Formula & Symmetry & Case & Method & Remark & Result \\
\hline
In_S point defect in suspended monolayer 1T-HfS$_{2}$ & - & - & rev-vdW-DF2 & depends on the cell's size; a lower bound, as the guest's own compounds aren't counted; not checked against measurements & formation energy when neutral (Hf-rich, with In from solid In) 1.13 eV; formation energy when neutral (S-rich, with In from solid In) 3.49 eV \\
HfC (hafnium carbide) & #225 & chlorine in an interstitial position, lowest-energy site, Cl kicks out C and occupies its site, Cl coordinated by 6 Hf and 2 C, host C displaced off-lattice, Cl referenced to gas-phase Cl$_{2}$ & r²SCAN & not checked against measurements & solution energy (without zero-point energy) 4.18 eV; solution energy (with zero-point energy) 4.23 eV \\
bare Rh(111) & - & surface Rh atom (bonded to 9 Rh, and to W of the adsorbate; 0.1 Å above the adsorbate-free surface's top heavy atom; one of 2 alike) beside the adsorbed product of the step WCl4* → WCl3* + Cl* (earlier: WCl5 dissociates at its bond to Cl), coverage 1.01 per nm² & r²SCAN+rVV10 & the product may have lower forms & shortest bond length Rh-Rh 2.58 Å; longest bond length Rh-Rh 2.90 Å; bond length Rh-W (to the adsorbate) 2.35 Å \\
α-cristobalite SiO2(101) with 4.9 single silanols per nm² & - & reaction O-Zr(NMe2)3* + H2S → O-Zr(NMe2)2(SH)* + HNMe2 (co-reactant's ligand exchange; following O-H* + Zr(NMe2)4 → O-Zr(NMe2)3* + HNMe2; the grafted Zr is bonded to one O and one OH of the surface), 1.63 nm² cell & HSE06-D3(BJ)//r²SCAN+rVV10 & the starting surface has a lower form & lowest unoccupied level of the slab (after the step, with any gaseous product gone, relative to vacuum) -1.23 eV \\
a shorted capacitor of polar (Pca21) Hf0.5Zr0.5O2 (001) between Mo(110) electrodes & - & 8 cation planes thick, ordered alloy, bcc Mo strained to fit the film, abrupt single-domain model, polarization counted from cubic fluorite, with Pt in place of the metal of the electrode's first plane at its top interface, at the top electrode & PBEsol on r²SCAN+rVV10 geometries & the same calculation in r2SCAN+rVV10 missed its lab check; an electrode reconstructed; includes any change in the interface's bonding & change in the electron barrier on polarization switching (pointing away from the electrode minus toward it) -0.93 eV \\
β-Si$_{3}$N$_{4}$(10$\bar{1}$0) surface with 4.5 NH$_{2}$ and 4.5 NH groups per nm² & - & surface Si atom (bonded to 3 N, and to O of the adsorbate; 1.7 Å below the adsorbate-free surface's top heavy atom) beside reacted O2 (split into O (on Si) and H2NO (with NH2 from the slab, with no bond to the surface)), 0.76 nm⁻² coverage & PBEsol ΔSCF on r²SCAN+rVV10 geometries & its lab check passed, but had no case like this; other products may be lower & core-level Si 2p3/2 binding energy (from the vacuum level of the adsorbate-free surface, calibrated to one measured line) 105.16 eV; core-level Si 2p3/2 binding-energy shift (relative to the substrate's own line) -0.29 eV \\
amorphous InGaZnO_x (In/Ga/Zn molar ratio 1/1/4) & - & O atom (bonded to 1 Ga and 2 Zn; 3.57 Å from the defect) at an O vacancy (charge +2; the missing O was bonded to 4 Zn; nearest metals Zn at 1.9 Å, Zn at 2.0 Å, Zn at 2.2 Å, Zn at 2.5 Å and Zn at 3.4 Å) & HSE06 on r²SCAN geometries & such values missed their lab check; a learned potential made the glass; includes a lasting rearrangement of the glass & quadrupole coupling C_Q of ¹⁷O -3.16 MHz \\
cubic yttrium oxide & - & nitrogen on the oxygen site adjacent to aluminum on the yttrium site, charge +4, C1 symmetry, local vibrational mode: the 3rd highest of 6 & r²SCAN & its lab check passed, but had no case like this & harmonic wavenumber 837 cm-1; harmonic wavenumber (¹⁸O in place of ¹⁶O at an O 1.73 Å from the defect's Al) 820 cm-1 \\
clean (100) face of silicon with p(2×2)-ordered buckled dimers & - & band of the rock of CH3 bonded to C (mixed with the C-C stretch of CH3 bonded to C; rock of CH3 bonded to N; the lower in wavenumber of 2 such; 3 modes per cell) at the reacting site after the step Hf(NEtMe)4 → Hf(NEtMe)3* + NEtMe*, supercell cross-section 1.2 nm² & r²SCAN+rVV10 & the product may have lower forms & share of the named motion in the band 39 % \\
bare, unpassivated (110) GaAs & - & C atom (in CH3; bonded to 3 H, and to Ga of the surface) of the adsorbed product of the step AlMe3 → AlMe2* + Me*, 0.74 nm⁻² coverage & r²SCAN ΔSCF on r²SCAN+rVV10 geometries & its lab check passed, but had no case like this; the product may have lower forms & core-level C 1s binding energy (from the vacuum level of the adsorbate-free surface, calibrated to one measured line) 287.95 eV \\
SiH$_{2}$Cl$_{2}$ adsorbed on the clean adatom–rest-atom reconstructed Ge(111)-(2×2) surface & - & coverage 0.60 per nm², reacted: split into SiH2Cl (on Ge) and Cl (on Ge), 1 Si-Cl bond opened & HSE06-D3//r²SCAN+rVV10 & the same calculation in r2SCAN+rVV10 missed its lab check; other products may be lower & reactive adsorption energy from the gas (negative if exothermic) -1.45 eV \\
amorphous Ga$_{2}$O$_{3}$ (a-Ga$_{2}$O$_{3}$) & - & O atom (bonded to 3 Ga; 2.92 Å from the defect) at interstitial H (charge -1; as H on metal; nearest metals Ga at 1.5 Å, Ga at 2.4 Å, Ga at 3.1 Å, Ga at 3.2 Å and Ga at 3.3 Å) & r²SCAN & not checked against measurements; a learned potential made the glass; usually not the lowest form at this charge; without the cell's charged background, about 0.2 eV higher per unit of positive charge; with the core hole its sign may differ & initial-state O 1s binding-energy shift (relative to its element's mean in the defect-free film) -0.85 eV; initial-state O 1s binding-energy shift (relative to the same atom without the defect) -0.16 eV \\
polar orthorhombic (Pca21) HfO$_{2}$ with Al on 6.25% of the cation sites and V on 6.25% of the cation sites & - & σ = 0, Hf$_{28}$Al$_{2}$V$_{2}$O$_{64}$ SQS (one configuration), homogeneous P reversal through Pbcm, O anions traversing the metal planes & HSE06 on r²SCAN+rVV10 geometries & not checked against measurements & switching barrier 171.6 meV per formula unit \\
hexagonal lanthanum oxide & #164 & copper on the lanthanum site, net magnetization 1 μB (q = -1), 0 μB (q = -2) & HISS + one-dimensional multiphonon theory with HSE06 coupling & it has rearranged away from the named sites; one vibration describes it poorly; the host also self-traps holes; other routes probably dominate; depends on where the coupling is taken; such values missed their lab check badly, and real capture can be far faster & direct multiphonon capture cross-section at 300 K (hole capture at charge -2) 1.8e-18 cm² \\
HfCp2Cl2 adsorbed on bare Ru(0001) & - & molecular adsorbate, areal density 0.99 nm⁻² & r²SCAN+rVV10 & this method missed its lab check; partly dissociated, with a bond stretched by over 18% & adsorption energy (negative if bound) -3.63 eV \\
zinc-blende GaP & F-43m & Ru migration by the interstitial mechanism, path: the lowest for long-range travel, charge 0 & HSE06 & not checked against measurements & migration barrier 0.87 eV; migration volume (positive if pressure raises the barrier) 8.2 Å³; slope of the migration barrier with tensile biaxial strain in the (001) plane (minimum over orientations) -54 meV/%; slope of the migration barrier with tensile biaxial strain in the (001) plane (maximum over orientations) -48 meV/%; slope of the migration barrier with tensile strain under uniaxial stress along [110] (minimum over orientations) -44 meV/%; slope of the migration barrier with tensile strain under uniaxial stress along [110] (maximum over orientations) -9 meV/% \\
H-terminated 4H-SiC(0001) with one H bonded to every topmost Si & - & recoil ejection of C from the surface, T = 0 K, cell area A = 0.98 nm², outward recoil ⊥ surface, C bound to 4 substrate Si atoms, height −2.10 Å relative to the topmost atom & r²SCAN molecular dynamics & not checked against measurements & threshold recoil energy 19.3 eV; ratio of the threshold recoil energy to the frozen-atom removal energy 1.46 \\
bare, unpassivated (10$\bar{1}$0) GaN & - & C atom (in C6O5W; bonded to W, and to N of the surface) of reacted W(CO)6 (split into C6O5W (on Ga and N) and O (on Ga)), 1.01 nm⁻² coverage & PBEsol ΔSCF on r²SCAN+rVV10 geometries & its lab check passed, but had no case like this; other products may be lower; less sure, as electrons probably drifted into a level that the hole pulls down & core-level C 1s binding energy (from the vacuum level of the adsorbate-free surface, calibrated to one measured line) 290.30 eV \\
bare a-HfO$_{2}$ modified by 2:1 Br-for-O replacement (0.8/nm²) & - & recoil ejection of Hf from the surface, outward normal recoil of Hf (5 Hf-O, 1 Hf-Br surface bonds, depth 1.65 Å below the top atom), cell area 1.19 nm², 0 K & PBEsol on r²SCAN geometries & not checked against measurements; a learned potential made the glass & frozen-atom removal energy (to take neutral Hf far away with every atom frozen) 23.79 eV \\
As dangling bond (backed by two Ga and one Al) with added NH2 near the interface of Al2O3 on As-terminated GaAs(001) & - & in GaAs, 1.0 Å from the lower As-terminated GaAs(001)/Al$_{2}$O$_{3}$ interface (no. 2) & HSE06 & one site in one model; the site was built around H, so may be tight; a lower structure may be missing; the passivant also bonds to other atoms; not checked against measurements & binding energy (positive if bound) relative to a free NH2 radical (Fermi level at the VBM of GaAs) 1.71 eV; binding energy (positive if bound) relative to a free NH2 radical (Fermi level at mid-gap of GaAs) 2.33 eV; binding energy (positive if bound) relative to a free NH2 radical (Fermi level at the CBM of GaAs) 2.63 eV \\
amorphous InGaZnO_x (In/Ga/Zn molar ratio 2/1/3) & - & Ga atom (bonded to 4 O; 2.72 Å from the defect) at interstitial H (charge -1; as a hydroxyl; nearest metals Zn at 2.5 Å, Zn at 2.6 Å, Zn at 2.6 Å, Ga at 2.7 Å and In at 2.7 Å) & LAK on r²SCAN geometries & such values missed their lab check; a learned potential made the glass; it may ionize in a larger cell; metals trap two of the electrons, and in HSE06 such forms are almost never as stable as charge +1 & quadrupole coupling C_Q of ⁷¹Ga 15.2 MHz \\
α-beryllium oxide & - & fluorine on the oxygen site, charge -1, atom: Be with 3 O at 1.65 to 1.67 Å and 3 Be at 2.06 to 2.17 Å, 2.8 Å from the defect & HSE06 ΔSCF on r²SCAN geometries & such values missed their lab check, which had only other elements & core-level Be 1s binding-energy shift (relative to the perfect crystal) -2.08 eV \\
the gas-phase ion-pair formation e⁻ + HfCl(NMe2) → HfCl⁻ + NMe2⁺ (rearranged) + e⁻ & - & - & CCSD(T)//ωB97X-D3(BJ) & not checked against measurements; the spin-orbit correction may lower a closed shell slightly too much & thermochemical threshold energy at 0 K 9.54 eV \\
Pb$_{2}$ZrTiO$_{6}$ (PZT 50/50) & #160 & iridium on the titanium site & DD-RSH-CAM & a charge may not be stable & highest stable charge 5 e \\